First-principles data

We ran HSE with spin-orbit coupling, exact exchange interpolated by composition on In4AsP2Sb strained by −2% and found that its height of the lowest X or L valley is 0.796 eV. When Ga2AsSb strained by +2% is calculated with HSE with spin-orbit coupling, exact exchange interpolated by composition, the height of the lowest X or L valley is 0.188 eV.